Calculated properties

r²SCAN shifted to the HSE06 gap predicts that SrCaB5O9Cl·H2O (P1) has a refractive index at 589 nm in a direction 37° from the b axis of 1.64, a n(589 nm) at 50° from c of 1.65 and an index of refraction at 22° to the a-axis for a wavelength of 589 nm of 1.68.

r2SCAN meta-GGA gives BaAgGe (Imm2) a main component Vzz of the EFG tensor at Ag of 17.9 ×10²¹ V/m², an Ag-site field-gradient asymmetry parameter of 0.25, a main component Vzz of the EFG tensor at Ge of 8.19 ×10²¹ V/m², a Ge-site field-gradient asymmetry parameter of 0.07, a Ge quadrupolar coupling constant CQ (absolute value) of 38.8 MHz and a highest pure quadrupole resonance frequency of germanium of 6.46 MHz.